DFT results

- Sr2Ir3CuGe4 (space group #21), point defect Al(Ge) (site 1 of 3), 1 in 12: r2SCAN meta-GGA density of states within about 0.4 eV of the Fermi energy 0.538 states/eV per atom
- Hf2ZrCN2 (space group #12), point defect H(N), 1 in 10: DFT (PBEsol) density of states within about 0.4 eV of the Fermi energy 0.278 states/eV per atom
- Mg2Zr2Ti (space group #139), neutral point defect Zr(i), 65-atom cell: HSE06 hybrid DFT density of states within about 0.4 eV of the Fermi energy 0.543 states/eV per atom
- HfRh6Si4 (space group P-6m2), Ru substituting for Rh (5-fold site), 1 in 18: DFT (PBEsol) density of states within about 0.4 eV of the Fermi energy 0.407 states/eV per atom
- Ba2LaIrO6 (space group R-3): DFT (PBEsol) density of states within about 0.4 eV of the Fermi energy 0.406 states/eV per atom, DOS spin polarization near EF -44.53 %, max. atomic spin moment ms 0.936 μB
- CoPd5 (space group #155), point defect Mn(Co), 1 in 4: HSE06 hybrid DFT density of states within about 0.4 eV of the Fermi energy 0.622 states/eV per atom, DOS spin polarization near EF -48.52 %, M_tot per cell 16.71 μB, max. atomic spin moment ms 4.429 μB
- V2Cr3 (space group #139), point defect Zr(V), 1 in 10: DFT-LDA density of states within about 0.4 eV of the Fermi energy 0.870 states/eV per atom
- YPo (space group #225), neutral point defect Y(Po), 32-atom cell: DFT (PBEsol) density of states within about 0.4 eV of the Fermi energy 0.759 states/eV per atom
- Zr2PdCu3In2 (space group P-4m2), Zn substituting for In, 1 in 8: DFT (PBEsol) density of states within about 0.4 eV of the Fermi energy 0.309 states/eV per atom
- V3Mo2Sn (space group #65): SCAN density of states within about 0.4 eV of the Fermi energy 0.832 states/eV per atom
- CaMgZn2Al2 (space group P-3m1), Hg substituting for Zn, 1 in 12: HSE06 hybrid DFT density of states within about 0.4 eV of the Fermi energy 0.318 states/eV per atom
- Hf2Ni12P7 (space group P-6), Zr substituting for Hf (18-fold site), 1 in 4: r2SCAN+SOC density of states within about 0.4 eV of the Fermi energy 0.447 states/eV per atom
- ZrNbAlC (space group #164), point defect Sn(Al), 1 in 8: TM density of states within about 0.4 eV of the Fermi energy 0.375 states/eV per atom
- La2Pt4NiGa3 (space group #115): r2SCAN meta-GGA density of states within about 0.4 eV of the Fermi energy 0.606 states/eV per atom
- WPt6Au (space group #123), neutral point defect W(Au), 32-atom cell: r2SCAN+SOC density of states within about 0.4 eV of the Fermi energy 0.648 states/eV per atom
- RhZn7 (space group #225): mBEEF density of states within about 0.4 eV of the Fermi energy 0.330 states/eV per atom
- ZrTiTa2N4 (space group Pmm2), under -1% of biaxial strain in the (001) plane (on the ordered crystal's own axes): TPSS density of states within about 0.4 eV of the Fermi energy 0.356 states/eV per atom
- La2Zn3Ge (space group #25), point defect Hg(Zn) (next to 2 Ge and 1 Zn), 1 in 12: r2SCAN+D3(BJ)-ATM+SOC density of states within about 0.4 eV of the Fermi energy 0.745 states/eV per atom
- LaPdAs (space group Cmcm): HSE06 hybrid DFT (remark: doubtful: the average over energy may be far from the value at the Fermi level itself, and can even change the other way) density of states within about 0.4 eV of the Fermi energy 0.374 states/eV per atom
- Ta2WRu (space group #225): HSE06 hybrid DFT (remark: doubtful) density of states within about 0.4 eV of the Fermi energy 0.193 states/eV per atom
- Pd5Ag2Bi (space group C2/m), neutral Pd-on-Bi antisite, 32-atom cell: r2SCAN meta-GGA density of states within about 0.4 eV of the Fermi energy 0.609 states/eV per atom
- Fe3Co5 (space group #156): SCAN density of states within about 0.4 eV of the Fermi energy 0.870 states/eV per atom, DOS spin polarization near EF -69.77 %, max. atomic spin moment ms 2.765 μB
- LaFeCN (space group #129), point defect Mn(Fe), 1 in 8: r2SCAN-L density of states within about 0.4 eV of the Fermi energy 0.391 states/eV per atom, DOS spin polarization near EF -15.55 %, M_tot per cell 10.57 μB, max. atomic spin moment ms 1.919 μB
- ZrVAg (space group #129): HSE06 hybrid DFT density of states within about 0.4 eV of the Fermi energy 0.658 states/eV per atom